otherwise H-terminated Ge(110), reaction Ge2H6(g) → Ge2H5* + H* (dissociative adsorption) at two bonded surface atoms (bare Ge and bare Ge), 1.36 nm² supercell by r²SCAN+rVV10 (remark: this method missed its lab check on barriers) => activation barrier from the adsorbed state 0.70 eV, apparent activation energy (TS relative to the separated reactants) 0.25 eV, activation energy for the back reaction 2.08 eV, effective energy barrier (largest climb from any state to any later state on the path) 0.70 eV
bare α-Al2O3(0001), ligand transfer O* + SF4 → O-SF3* + F*, which hands F to a top Al atom (originally bonded to 3 O), 1.37 nm² cell by r²SCAN+rVV10 (remark: other bonds change too) => bond length of the newly formed F–Al bond in the product state 1.67 Å, bond length of the newly formed S–O bond in the product state 1.98 Å
(2×1) Si(100) with Br on every dimer atom, one each, etch step (*Si)2SiBr2 + Br(g) → (*Si)SiBr3 + *Si• (Br• breaking the Si-Si back bond; once the site has reacted with 1 Br2), 1.18 nm² supercell by r²SCAN+rVV10 (remark: includes the strain of a crowded layer; one ligand starts as a bridge to another atom; other bonds change too; the saddle covers only part of the step; without the halogen atom's spin-orbit coupling) => zero-point energy correction to the transition-state energy, relative to the separated reactants -0.01 eV
H-covered In0.5Ga0.5P(001)-2×2, band of the P-P stretch of PH2 bonded to P (mixed with the motion of the slab's own bonds; one mode per cell) at the reacting site after the step PH3(g) + H* → PH2* + H2(g) (at a surface P atom; with one H on each dimer), 1.3 nm² cell by rev-vdW-DF2 (remark: not checked against measurements; the product may have lower forms) => surface-normal component of the infrared intensity per cell 0.0 km/mol
amorphous In-Ga-Zn oxide (In:Ga:Zn = 2:1:1), H atom (neighbours Zn at 1.80 Å (which has 4 O), Zn at 1.90 Å (4 O), In at 2.02 Å (5 O); nearest O at 2.21 and 2.33 Å) with the most spin in its sphere at interstitial H (charge 0; as H on metal; nearest metals Zn at 1.8 Å, Zn at 1.9 Å, In at 2.0 Å, Zn at 2.4 Å and Ga at 3.2 Å) by r2SCAN (remark: a learned potential made the glass; this form is never the stable one in HSE06) => l = 0 component of the spin population in the atom's PAW augmentation sphere 0.193 electrons
pristine m-ZrO2(-111), ordered monolayer of the sulfonic acid C8H18O3S (R-SO3H → RSO3* + H*, R = octyl, H* on a surface anion) by rev-vdW-DF2 (remark: this kind of calculation missed its lab check) => packing density with the lower energy per molecule (2.25 vs. 4.51) 2.25 molecules/nm²
surface reaction Co(C2H5)Cl_ads → Co(C2H4)Cl_ads + H_ads on CoAl(110), Al/Co termination by harmonic transition-state theory on RPBE//rev-vdW-DF2 (remark: the program warned about an electronic state; the barrier may be too low, as DFT didn't follow the whole path) => base-10 logarithm of the forward reaction rate constant in s⁻¹ at 200 °C 3.6, base-10 logarithm of the forward reaction rate constant in s⁻¹ at 300 °C 4.9, base-10 logarithm of the forward reaction rate constant in s⁻¹ at 400 °C 5.9, log10 of the site-normalized backward rate constant in s⁻¹ at unit coverages, 300 °C 6.3
low-density non-crystalline InGaZnO4 (mass density 5.53 g/cm³), O atom (of a hydroxyl; neighbours In at 2.15 Å (which has 6 O), In at 2.19 Å (6 O), In at 2.48 Å (6 O); H at 0.964 Å; 0.96 Å from the defect) at interstitial H (charge +1; as a hydroxyl; nearest metals In at 2.6 Å, Zn at 2.7 Å, In at 2.8 Å, Ga at 3.0 Å and In at 3.1 Å) by HSE06 ΔSCF on r²SCAN geometries (remark: a learned potential made the glass; without the cell's charged background, about 0.2 eV higher per unit of positive charge) => ΔBE(O 1s) relative to the O mean in the defect-free film 1.43 eV
ordered Ge0.25Si0.75 (space group #115), germanium-site selenium, alloy with ordered site occupancies by G₀W₀@r²SCAN + r²SCAN relaxation energies (remark: not converged with the cell's size; not checked against measurements) => charge-state transition level (+2/+1) referenced to the VBM 0.42 eV
gas-phase dissociative ionization e⁻ + AuCl(PMe3) → Au(PMe3)⁺ + Cl + 2 e⁻ by B2GP-PLYP-D3(BJ)//ωB97X-D3(BJ) (remark: not checked against measurements) => thermochemical threshold at 0 K 10.21 eV
RP-type layered perovskite Ba3Ti2O7, (001) film at 0% biaxial strain, space group Fmm2, the ideal Ruddlesden-Popper cell's axes a ≤ b by LDA (remark: not checked against measurements; functionals disagree on how polar it is) => average Ti polar off-centering along a 0.039 Å, average polar shift of Ti in the b direction 0.039 Å, average polar displacement of Ti along c 0.000 Å
bond scission of adsorbed SiI3CH3 that gives SiI2CH3* and I* on copper (111) by RPBE//rev-vdW-DF2 (remark: not checked against measurements) => ΔE of reaction with adsorbates at infinite separation -0.35 eV